Calculated properties

Q: What does HISS give for the (10-10) surface of SrNi3Ge2 (space group P63/mmc) (10.4 Å film)?
A: The electron work function is 4.24 eV.

Task: estimate the hybrid DFT (HSE06) result for SnWV(110) surface (space group I4/mmm) (4.5 Å film) (remark: doubtful).
Answer: electron work function 4.72 eV

Task: estimate the hybrid DFT (HSE06) result for Au3Pt2(10-11) surface (space group R-3m) (7.3 Å film).
Answer: electron work function 5.46 eV

Q: What does DFT (PBEsol) give for Ga2Pd5Ba(010) surface (space group Immm) (10.6 Å film)?
A: The electron work function is 3.94 eV.